First-principles data

| Crystal | Space group | System | Method | Result | observed |
|---|---|---|---|---|---|
| SrGaGeH | P3m1 | - | the study of doping limits (r²SCAN, against HSE06's band edges) | n-type doping limit below the conduction-band bottom 0.08 eV; p-type doping limit above the valence-band top 0.35 eV; higher doping limit 0.35 eV | - |
| LiAg7Cr8Hf8S32 | Fmm2 | (110) surface | r2SCAN | ionization potential 5.56 eV | - |
| ordered Mg0.75Zn0.25Te | P-43m | Fe_i center | r²SCAN+rVV10 | binding energy of one added Fe atom -3.24 eV; volume that one added Fe atom takes up 18.4 Å³; change of the cell's net moment with one Fe atom added 2 μB | - |
| Li6Sr2Al | C2/m | - | r²SCAN+rVV10 | bulk modulus 17 GPa | - |
| Gd3MgRu2 | P4/mmm | - | r2SCAN | shear modulus 30 GPa; Young's modulus 78 GPa | - |
| HgS2O7 | P2_1/c | - | r2SCAN | density 4.44 g/cm³; energy above competing phases -26 meV/atom; cohesive energy 3.78 eV/atom | - |
| La5AgS8 | I-4 | (112) surface | r2SCAN | surface energy 0.67 J/m² | - |
| ZrNi2Si3 | I4/mmm | H_i center | r2SCAN | change of the cell's net moment with one H atom added 0.00 μB | - |
| Ni2V4O9 | Cc | - | r²SCAN+U | bulk modulus 211 GPa | - |
| ordered Ge0.125Si0.875 | P-43m | temperature: 300 | Boltzmann equation in the hybrid HSE06 | mean lattice thermal conductivity at 300 K by the Boltzmann equation in HSE06 70.88 W/(m K); lattice thermal conductivity in its worst direction at 300 K by the Boltzmann equation in HSE06 70.88 W/(m K); ratio of the best direction's lattice thermal conductivity to the worst's at 300 K by the Boltzmann equation in HSE06 1.00; mean width of the phonons, as a share of their frequency, at 300 K by the Boltzmann equation in HSE06 0.30 %; share of the lattice thermal conductivity that is tunnelling between modes at 300 K by the Boltzmann equation in HSE06 0.34 % | - |
| MnPd3Cu4(1 1 0) surface | Im-3m | sites: 1 | RPA, on RPBE's structures | adsorption energy of H in the RPA -0.33 eV | - |
| Rb2MnF8 | Pnma | - | r²SCAN+rVV10 | density 3.96 g/cm³; energy above competing phases 245 meV/atom; cohesive energy 3.38 eV/atom | - |
| Cu2CdSiS4(0 1 0) surface | Pc | - | r²SCAN+rVV10 | semilocal electron affinity 3.60 eV; semilocal ionisation energy 5.24 eV | - |
| Sr15MgGe16O48 | Cm | - | r²SCANh | density 6.25 g/cm³; energy above competing phases 106 meV/atom | - |
| Be2Ge2AsP3 | C2 | - | an optimally tuned hybrid with spin-orbit coupling | calculated band gap 1.49 eV | - |
| chalcopyrite AgInS2 | I-42d | - | HSE06 | calculated least direct gap 1.52 eV; density 4.80 g/cm³; energy above competing phases -63 meV/atom | band gap 1.87 eV (tetragonal chalcopyrite), density 5 g/cm³ (chalcopyrite, X-ray) |
| GaMoO3 | C2/c | Va_Mo (q = 0) center | r²SCAN+U | change of the net moment by a vacancy 2 μB | - |
| Zr5C4(0001) surface | R-3m | - | r2SCAN | adsorption energy of H by r2SCAN -1.25 eV | - |
| NdCoAsH | P4/nmm | (201) surface | r2SCAN | work function 3.75 eV | - |
| Pd8Se | I4/mmm | - | r2SCAN | net moment 0.00 μB per atom | - |
| Sc2HfS4 | C2/m | - | r²SCAN+rVV10 | net moment 0.00 μB per atom | - |
| Sb2TeSe2 | R3m | - | HSE06 | calculated band gap 0.50 eV | - |
| cinnabar (HgS) | P3221 | Si on S's site | r²SCAN+rVV10, against HSE06's band edges | defect's donor level, below the conduction-band bottom 1.04 eV; defect's acceptor level, above the valence-band top 1.24 eV; defect's deepest level, from the nearer band edge 1.04 eV | - |
| Ga2TeS2 | Cc | - | r2SCAN | energy of formation -0.62 eV per atom | - |